rock-salt HfN [Fm-3m], (001) surface, 6.8 Å film; PBE; work function 2.31 eV [lab value: HfN (Fm-3m): work function = 3.7 eV]
P-gold(I) bromide, atomically thin sheet, 2-layer; rev-vdW-DF2; ionization potential 5.48 eV
monoclinic Ga2InAs3 [Pm], neutral antisite arsenic on the gallium sublattice (site 1 of 4), supercell size: 24 atoms; r²SCAN; mean outward shift of the defect site's first shell of neighbours 0.100 Å; largest shift of a host atom 0.197 Å
rhombohedral Ba2PCl (11-20) surface [R-3m], 6.9 Å slab; PBEsol; ionization potential 2.90 eV
magnesium oxide (MgO), (110)-cut slab, ~7 Å thick; LDA; ionization potential 4.63 eV
cubic Cd3Nb (111) surface [Pm-3m], 7.3 Å slab; BLYP; density of states within about 0.2 eV of the Fermi level 1.241 states/eV per atom
α-germanium telluride (11-20) surface, 10.4 Å slab; PBEsol; mean distance to the nearest neighbour 2.720 Å; distance between the film's outermost nuclei 8.232 Å; shortest distance between two atoms 2.632 Å
monoclinic SnSi4C2Ge3 (010) surface [Cm], 5.5 Å slab; r²SCAN; work function 5.00 eV
3R-tungsten disulfide [R3m]; LDA (remark: doubtful: it includes the strain energy of another functional's geometry); formation energy -1.02 eV/atom [lab value: WS2 (P63/mmc): formation enthalpy = -62 kcal/mol (298 K)]
ilmenite magnesium titanate; r²SCAN; calculated widest gap near the Fermi level 3.969 eV; calculated gap between filled and empty levels 3.969 eV [lab value: band gap = 3.7 eV (geikielite)]
InAlN2 [Pmn21], (010) surface, 17.7 Å film; RPBE+D3; work function 4.83 eV
monoclinic Sn2TiS6 [C2/m], atomically thin sheet, 1 monolayer; PBE+D3(BJ); electron affinity 5.79 eV
rhombohedral ordered ZnS0.5Se0.5 (11-20) surface [R3m], 7.8 Å slab; PBEsol; electron affinity 3.69 eV
cubic Pt2Sr [Fd-3m]; AM05 (remark: doubtful: it includes the strain energy of another functional's geometry); formation energy -0.78 eV/atom
w-indium nitride (10-10) surface, 12.4 Å slab; revPBE+D3(BJ); ionization potential 4.92 eV
NbN [I41md], (110) surface, 6.1 Å film; HSE06; electron affinity 2.44 eV
tetragonal NiCo2Mo2 (110) surface [I4/mmm], 5.5 Å slab; LDA; magnetic moment 0.56 μB/atom
PdAu3 [I4/mmm], neutral O interstitial, 32-atom cell, Au-rich; PBEsol; formation energy 2.18 eV
rhombohedral Zr2Hf2N3 (11-20) surface [R3m], 8.1 Å slab; PBE; mean distance to the nearest neighbour 2.144 Å; distance between the film's outermost nuclei 6.441 Å; shortest distance between two atoms 2.039 Å
orthorhombic ReMoHfWSe8 [Pmm2]; PBE (remark: doubtful: it includes the strain energy of another functional's geometry); formation energy -0.57 eV/atom
monoclinic Sn2GeSb6S3Te9 [Cm]; LDA (remark: doubtful: it includes the strain energy of another functional's geometry); energy of mixing from GeSb2STe3 and SnSb2STe3 in the R3m structure 0.467 meV/atom
Cd2SeS [P-4m2]; PBE+D3; shear modulus (Hill average) 15.11 GPa; Young's modulus (Hill average) 41.54 GPa; energy of mixing from CdSe and CdS in the F-43m structure 5.780 meV/atom; Poisson's ratio (Hill average) 0.374; longitudinal speed of sound in a polycrystal 3.821 km/s; transverse speed of sound in a polycrystal 1.712 km/s
tetragonal Cd3Zn2S4Te [I-4m2], neutral cadmium vacancy (next to 4 S), supercell size: 30 atoms; PBEsol; mean outward shift of the defect site's first shell of neighbours -0.116 Å; largest shift of a host atom 0.177 Å
WGeSi [I4mm]; PET-OMAD-S (machine-learned potential); lowest optical phonon at the zone centre (negative if imaginary) 183.7 cm⁻¹